Computed values

At the harmonic transition-state theory on RPBE//rev-vdW-DF2 level, the loss of one F atom from adsorbed MoF₄ to the Mo(321) surface, leaving MoF₃* and F* shows a log10 of the forward rate constant in s⁻¹ (200 °C) of 12.6, a log10 of the forward rate constant in s⁻¹ (300 °C) of 12.7, a log10 of the forward rate constant in s⁻¹ (400 °C) of 12.8 and a log10 of the backward rate constant in s⁻¹ (300 °C, per site at unit coverages) of 5.0.
According to harmonic transition-state theory on rev-vdW-DF2, the reaction Ru(C2H5)Cp(CO)* → RuCp(CO)* + C2H5* on Ru(0001) (remark: this method missed its lab check on barriers) has a log10 of the forward rate constant in s⁻¹ (200 °C) of 10.2, a log10 of the forward rate constant in s⁻¹ (300 °C) of 10.7, a log10 of the forward rate constant in s⁻¹ (400 °C) of 11.1 and a log10 of the backward rate constant in s⁻¹ (300 °C, per site at unit coverages) of 4.1.
At the harmonic transition-state theory on RPBE//rev-vdW-DF2 level, the bond-breaking step that turns adsorbed CHNH₂ into adsorbed CNH₂ plus hydrogen adatom on Co/Si-terminated CoSi(100) shows a log10 of the forward rate constant in s⁻¹ (200 °C) of 5.9, a log10 of the forward rate constant in s⁻¹ (300 °C) of 7.3, a log10 of the forward rate constant in s⁻¹ (400 °C) of 8.3 and a log10 of the backward rate constant in s⁻¹ (300 °C, per site at unit coverages) of 10.5.
At the harmonic transition-state theory on optB88-vdW//rev-vdW-DF2 level, the reaction Sc(C2H5)I2* → Sc(C2H4)I2* + H* on Al/Sc-terminated Al3Sc(111) (remark: the same calculation in rev-vdW-DF2 missed its lab check on barriers; the barrier may be too low, as DFT didn't follow the whole path) shows a log10 of the forward rate constant in s⁻¹ (200 °C) of 5.8, a log10 of the forward rate constant in s⁻¹ (300 °C) of 7.1, a log10 of the forward rate constant in s⁻¹ (400 °C) of 8.0 and a log10 of the backward rate constant in s⁻¹ (300 °C, per site at unit coverages) of 7.7.
According to harmonic transition-state theory on rev-vdW-DF2, the reaction dmap* → CH3N(CH3)CH2C(CH3)O* + H* on Ni(111) (dmap: 1-dimethylamino-2-propoxide) (remark: this method missed its lab check on barriers) has a log10 of the forward rate constant in s⁻¹ (200 °C) of 5.6, a log10 of the forward rate constant in s⁻¹ (300 °C) of 6.9, a log10 of the forward rate constant in s⁻¹ (400 °C) of 7.9 and a log10 of the backward rate constant in s⁻¹ (300 °C, per site at unit coverages) of 7.0.
According to harmonic transition-state theory on r2SCAN+rVV10//rev-vdW-DF2, the reaction MoOCl4* + Si* → MoOCl3* + SiCl* on Si-terminated hexagonal MoSi2(10-11) (remark: the same calculation in rev-vdW-DF2 missed its lab check on barriers) has a log10 of the forward rate constant in s⁻¹ (200 °C, per site at unit coverages) of 2.4, a log10 of the forward rate constant in s⁻¹ (300 °C, per site at unit coverages) of 4.4, a log10 of the forward rate constant in s⁻¹ (400 °C, per site at unit coverages) of 5.7 and a log10 of the backward rate constant in s⁻¹ (300 °C, per site at unit coverages) of 0.4.
According to harmonic transition-state theory on optB88-vdW//rev-vdW-DF2, the reaction Ir(hfac)(CO)2* + H* → Ir(CO)2* + Hhfac* on Ir(111) (Hhfac: hexafluoroacetylacetone (enol), hfac: hexafluoroacetylacetonate) (remark: the same calculation in rev-vdW-DF2 missed its lab check on barriers; the saddle is only one stage's, and another may be higher; DFT didn't follow the whole path) has a log10 of the forward rate constant in s⁻¹ (200 °C, per site at unit coverages) of 2.4, a log10 of the forward rate constant in s⁻¹ (300 °C, per site at unit coverages) of 4.2, a log10 of the forward rate constant in s⁻¹ (400 °C, per site at unit coverages) of 5.5 and a log10 of the backward rate constant in s⁻¹ (300 °C, per site at unit coverages) of 5.9.
According to harmonic transition-state theory on optB88-vdW//rev-vdW-DF2, the reaction CH3* → CH2* + H* on Al/Ni-terminated NiAl(110) precovered with 5.3 CH3 per nm² (surface cell area 0.94 nm²) (remark: the same calculation in rev-vdW-DF2 missed its lab check on clean surfaces' barriers) has a log10 of the forward rate constant in s⁻¹ (200 °C) of 4.0, a log10 of the forward rate constant in s⁻¹ (300 °C) of 5.6, a log10 of the forward rate constant in s⁻¹ (400 °C) of 6.7 and a log10 of the backward rate constant in s⁻¹ (300 °C, per site at unit coverages) of 6.9.